First-principles data

Calculations on orthorhombic Y₁₁Mn₄In₉ (Cmmm) with GGA-PBE yield a formation energy of -0.31 eV per atom.